crystal, space group, case, theory, remark, result
Mg4ZnCdSe6, "C2/m, monoclinic", -, LDA, -, hole mass (harmonic mean over directions) 0.701 m_e
LaPtSi3, "I4mm, tetragonal", -, PBEsol, without LO-TO splitting, top optical phonon 385 cm⁻¹
Al5PAs3Sb, "R3m, rhombohedral", -, PBEsol, -, computed smallest direct gap 0.743 eV
PNO, "I212121, orthorhombic", biaxially strained by -2% in the (010) plane, PBEsol, -, volume 12.1 Å³ per atom